InGaZnO4 with an amorphous structure, Ga atom (bonded to 4 O; 2.83 Å from the defect) at interstitial H (charge +1; as a hydroxyl; nearest metals Ga at 2.4 Å, Zn at 2.5 Å, In at 2.7 Å, Ga at 2.8 Å and In at 3.1 Å) | DFT (r2SCAN) (remark: not checked against measurements; a learned potential made the glass; without the cell's charged background, about 0.2 eV higher per unit of positive charge; with the core hole its sign may differ) | Ga 1s BE shift (initial state only) vs. mean Ga BE of the defect-free film 0.02 eV | initial-state ΔBE(Ga 1s) vs. the same atom without the defect 0.20 eV